Computed values

crystal; symmetry; case; theory; remark; top optical phonon [cm⁻¹]
C2F6O3; P-1; -; PET-OMat-S+D3(BJ) (machine-learned potential); without LO-TO splitting; 1222
RbSrCO3F; P-6m2; +1% isotropic strain within the (10-10) plane; PBEsol; without LO-TO splitting; 1434
Pb-Bi compound Pb4Bi; P-3m1; -; PET-OMat-S (machine-learned potential); without LO-TO splitting; 56
NbGeAs; I4mm; -; HSE06; without LO-TO splitting; 234